First-principles data

Crystal; Space group; Case; Functional; E_form [eV]
rock-salt ZrN; Fm-3m; neutral H interstitial, 32-atom cell, Zr-rich; PBE; 1.43